Calculated properties

formula; space group; system; theory; remark; electron effective mass [m_e]; measured
rock-salt CaSe; Fm-3m; at 2 GPa; PBEsol; -; 0.36; -
3C-SiC; -; +2.4% uniaxial strain along [110], other dimensions held; LDA; doubtful: differences from other cells or methods may come from unequal k-meshes, smearings or other settings; 0.30; unstrained SiC (zincblende, F-43m): electron mass 0.31 m_e
rock-salt CaO; Fm-3m; -1.6% uniaxial strain along [111]; LDA; -; 0.54; unstrained CaO (phase not stated): electron mass 0.68 m_e (700 to 800 K, polaron, Hall mobility)
rock salt CsF; Fm-3m, No. 225; at 1 GPa; PBE; -; 0.42; -
BaCu2Se2; I4/mmm, No. 139; -1.5% biaxial strain in the (001) plane; PBE; -; 0.19; -
β-cristobalite SiO2; I-42d, No. 122; -2% uniaxial strain along [001]; WC; -; 0.56; SiO2 (amorphous): electron mass 0.5 m_e (film, tunnelling effective mass, thermally grown thin oxide, Fowler-Nordheim tunnelling)
antifluorite Na2Te; -; -1.6% biaxial strain in the (001) plane; PBEsol; -; 0.21; -
MgCN2; R-3m, No. 166; -; PBE; -; 0.94; -
TiSnS4; I-4, No. 82; on the lattice of ZrSnS4; PBEsol; -; 0.64; -
ScGa2AlN4; Cmmm; -; r2SCAN+rVV10; -; 0.22; -
CdTe; -; at 4 GPa; PBE+D3; -; 0.08; CdTe (zincblende, F-43m) at ambient pressure: electron mass 0.11 m_e (300 K)
Hg2ZnS3; P3m1; -; PBEsol; doubtful: the gap is so narrow that the bands may be inverted; 0.03; -
ScAlN2; R-3m, No. 166; +1.6% biaxial strain in the (0001) plane, other dimensions held; LDA; -; 0.37; -
GaAs; -; -; mBJ+SOC; -; 0.08; electron mass 0.068 m_e (Γ valley)
ScInN2; I-42d, No. 122; -; rev-vdW-DF2; -; 0.48; -
β-Li3Sb; -; -; PBE; -; 0.37; -
wurtzite CdS; P63mc; at 4.5 GPa; LDA; -; 0.12; CdS (P63mc) at ambient pressure: electron mass 0.2 m_e (300 K)
alpha-NaFeO2-type NaInO2; -; on the lattice of CuInO2; PBE+U; -; 0.24; -
rutile SnO2; P4_2/mnm, No. 136; -; PBE; -; 0.19; electron mass 0.24 m_e (rutile)
tetragonal GeS2; I-42d, No. 122; -; PBEsol; -; 0.85; -
MgZn2O3; I-4m2, No. 119; +4.5% uniaxial strain along [001]; RPBE+D3; -; 0.23; -
wurtzite MgS; -; -; PBE+D3(BJ); -; 0.26; -
CdAs2; I4_122, No. 98; -; r2SCAN+D4; -; 0.22; electron mass 0.2 m_e
GaAlP2; P-4m2, No. 115; +3.6% biaxial strain in the (110) plane; optB88-vdW; -; 0.18; -
B2NP; P3m1, No. 156; +1.5% biaxial strain in the (0001) plane; PBEsol; -; 0.41; -
B1 SrS; -; +3% shear strain between [001] and [110]; PBE; doubtful; 0.40; -
KLiTe; P4/nmm, No. 129; at 2 GPa; rev-vdW-DF2; -; 0.25; -
TiSiC2; P-4m2; -; r2SCAN; -; 0.52; -
Ca2ZnN2; I4/mmm; +1.6% biaxial strain in the (001) plane; PBE; -; 1.31; -
CaAl2C2; P-3m1, No. 164; -; revPBE; -; 0.39; -
half-Heusler TiNiSi; -; -1.2% uniaxial strain along [001]; PBEsol; doubtful; 0.90; -
AlB2N2P; I-4m2, No. 119; +2.4% biaxial strain in the (001) plane; LDA; -; 0.34; -